Computed values

| Formula | Case | Functional | Remark | Bader charge of Se (ground state) [e] |
|---|---|---|---|---|
| 2H-tungsten diselenide | substitutional Ti impurity at the W site, 2H polytype, at the measured lattice, charge 0, atom: Se with 1 Ti at 2.52 Å and 2 W at 2.52 Å, 2.5 Å from the defect | r²SCAN | the ground state's spin is unsure | -0.63 |